DFT results

| crystal | space group | functional | result |
|---|---|---|---|
| orthorhombic Ca$_{2}$NbO$_{3}$N | No. 36 | r2SCAN meta-GGA | rms displacement of O along the a axis at 298 K 0.077 angstrom; rms vibrational amplitude of O in the b direction at 298 K 0.088 angstrom; square root of the c-axis mean-square displacement (MSD) of O at 298 K 0.087 angstrom; rms displacement of N along the a axis at 298 K 0.100 angstrom; rms vibrational amplitude of N in the b direction at 298 K 0.076 angstrom; square root of the c-axis mean-square displacement (MSD) of N at 298 K 0.073 angstrom |
| monoclinic BaSrRhO$_{3}$ | No. 12 | r2SCAN meta-GGA | rms displacement of Ba along the a axis at 298 K 0.077 angstrom; rms vibrational amplitude of Ba in the b direction at 298 K 0.085 angstrom; square root of the c-axis mean-square displacement (MSD) of Ba at 298 K 0.082 angstrom; rms displacement of Sr along the a axis at 298 K 0.076 angstrom; rms vibrational amplitude of Sr in the b direction at 298 K 0.082 angstrom; square root of the c-axis mean-square displacement (MSD) of Sr at 298 K 0.080 angstrom |
| tetragonal MgTiNi$_{2}$Bi$_{2}$ | No. 122 | r2SCAN meta-GGA | square root of the c-axis mean-square displacement (MSD) of Bi at 298 K 0.073 angstrom; Bi RMS displacement ⊥ c at 298 K 0.072 angstrom |
| delafossite AgAlO$_{2}$ | No. 166 | r2SCAN meta-GGA | square root of the c-axis mean-square displacement (MSD) of Ag at 298 K 0.063 angstrom; Ag RMS displacement ⊥ c at 298 K 0.082 angstrom; square root of the c-axis mean-square displacement (MSD) of Al at 298 K 0.066 angstrom; Al RMS displacement ⊥ c at 298 K 0.059 angstrom; square root of the c-axis mean-square displacement (MSD) of O at 298 K 0.065 angstrom; O RMS displacement ⊥ c at 298 K 0.067 angstrom |
| orthorhombic Cs$_{2}$ZrO$_{3}$ | No. 63 | r2SCAN meta-GGA | rms displacement of Cs along the a axis at 298 K 0.136 angstrom; rms vibrational amplitude of Cs in the b direction at 298 K 0.133 angstrom; square root of the c-axis mean-square displacement (MSD) of Cs at 298 K 0.151 angstrom; rms displacement of Zr along the a axis at 298 K 0.104 angstrom; rms vibrational amplitude of Zr in the b direction at 298 K 0.092 angstrom; square root of the c-axis mean-square displacement (MSD) of Zr at 298 K 0.077 angstrom |
| tavorite LiFe(PO$_{4}$)(OH) | - | r²SCAN+U | rms displacement of H along the a axis at 298 K 0.140 angstrom; rms vibrational amplitude of H in the b direction at 298 K 0.160 angstrom; square root of the c-axis mean-square displacement (MSD) of H at 298 K 0.145 angstrom; rms displacement of P along the a axis at 298 K 0.059 angstrom; rms vibrational amplitude of P in the b direction at 298 K 0.061 angstrom; square root of the c-axis mean-square displacement (MSD) of P at 298 K 0.070 angstrom |
| TlIO4 | I41/a | r2SCAN meta-GGA | square root of the c-axis mean-square displacement (MSD) of Tl at 298 K 0.158 angstrom; Tl RMS displacement ⊥ c at 298 K 0.171 angstrom; square root of the c-axis mean-square displacement (MSD) of I at 298 K 0.140 angstrom; I RMS displacement ⊥ c at 298 K 0.140 angstrom; square root of the c-axis mean-square displacement (MSD) of O at 298 K 0.173 angstrom; O RMS displacement ⊥ c at 298 K 0.177 angstrom |
| tetragonal CaAlGeF | No. 129 | r2SCAN meta-GGA | square root of the c-axis mean-square displacement (MSD) of F at 298 K 0.112 angstrom; F RMS displacement ⊥ c at 298 K 0.100 angstrom |
| Mg14NiVO16 | P4/mmm | r²SCAN+U | square root of the c-axis mean-square displacement (MSD) of O at 298 K 0.063 angstrom; O RMS displacement ⊥ c at 298 K 0.063 angstrom |
| TbScGe | I4/mmm | r2SCAN meta-GGA | square root of the c-axis mean-square displacement (MSD) of Tb at 298 K 0.073 angstrom; Tb RMS displacement ⊥ c at 298 K 0.086 angstrom; square root of the c-axis mean-square displacement (MSD) of Sc at 298 K 0.099 angstrom; Sc RMS displacement ⊥ c at 298 K 0.087 angstrom; square root of the c-axis mean-square displacement (MSD) of Ge at 298 K 0.078 angstrom; Ge RMS displacement ⊥ c at 298 K 0.083 angstrom |
| tetragonal NaAlGe | No. 129 | r2SCAN meta-GGA | square root of the c-axis mean-square displacement (MSD) of Na at 298 K 0.133 angstrom; Na RMS displacement ⊥ c at 298 K 0.146 angstrom; square root of the c-axis mean-square displacement (MSD) of Al at 298 K 0.111 angstrom; Al RMS displacement ⊥ c at 298 K 0.091 angstrom; square root of the c-axis mean-square displacement (MSD) of Ge at 298 K 0.099 angstrom; Ge RMS displacement ⊥ c at 298 K 0.097 angstrom |
| tetragonal KAuSe$_{2}$ | No. 127 | r²SCAN+rVV10 | square root of the c-axis mean-square displacement (MSD) of K at 298 K 0.138 angstrom; K RMS displacement ⊥ c at 298 K 0.156 angstrom; square root of the c-axis mean-square displacement (MSD) of Au at 298 K 0.093 angstrom; Au RMS displacement ⊥ c at 298 K 0.121 angstrom; square root of the c-axis mean-square displacement (MSD) of Se at 298 K 0.106 angstrom; Se RMS displacement ⊥ c at 298 K 0.127 angstrom |